Simulation summary

* clean RuAl(110), surface Ru atom (bonded to H, 6 Al and 4 Ru, and to S of the adsorbate; 0.1 Å above the adsorbate-free surface's top heavy atom; one of 2 alike) beside reacted H2S (split into S (on Al and Ru) and 2 × H (on Ru)), adsorbate coverage of 1.00 per nm²: RPBE ΔSCF on r2SCAN+rVV10 geometries (remark: its lab check passed, but had no case like this; other products may be lower) core-level Ru 3d5/2 binding-energy shift (relative to the substrate's own line) 0.43 eV